Q: What does rev-vdW-DF2 give for cyclo-C(CCH)CCCHCH adsorbed on Ir(211)?
A: The shortest bond from adsorbate C to surface Ir is 1.99 Å and the longest C-C bond length within the adsorbate is 1.48 Å.